{"formula": "low-density a-InGaZnO4 model with ρ = 5.24 g·cm⁻³", "case": "Zn atom (bonded to 4 O at 1.90 to 2.22 Å), pristine, quenched model 7", "xc": "DFT-r2SCAN", "remark": "such values missed their lab check; a learned potential made the glass", "C_Q(⁶⁷Zn) [MHz]": 30.2, "EFG asymmetry parameter η": 0.41}